First-principles data

otherwise hydrogen-terminated Si(110) surface, band of the bend of SiH bonded to three Si (mixed with the bend of SiH bonded to Ge and two Si; 2 modes per cell) at the reacting site after the step SiH2Cl2(g) → SiHCl2* + H* (at two bonded surface atoms (bare Ge and bare Ge)), lateral cell size 1.3 nm² by r²SCAN+rVV10 (remark: the product may have lower forms) → harmonic wavenumber of the band's lowest mode 616 cm-1, harmonic wavenumber of the band's highest mode 650 cm-1